Simulation summary

DFT-HSE06 run on WAs2 (C2/m) finished: calculated band gap = 0.00 eV
HSE06+D3 run on Na9H4F5 (P2/m) finished: calculated band gap = 5.46 eV
DFT-HSE06 run on tetragonal lead bismuth niobate finished: calculated band gap = 2.39 eV [expt.: PbBi2Nb2O9 (Cmc21): band gap 2.88 eV]
DFT-PBE run on BaBiSe (P4/nmm, #129) finished: calculated band gap = 0.00 eV
DFT-HSE06 run on K2OsONI5 (Pnma, #62) finished: calculated band gap = 2.76 eV
DFT-HSE06 run on ThTaN3 (R3c, #161) finished: calculated band gap = 2.86 eV
DFT-HSE06 run on zircon-type LuPO4 (I41/amd) finished: calculated band gap = 8.03 eV [expt.: band gap 8.3 eV]
DFT-HSE06 run on TlIn3I4 (Pmm2, #25) finished: calculated band gap = 1.66 eV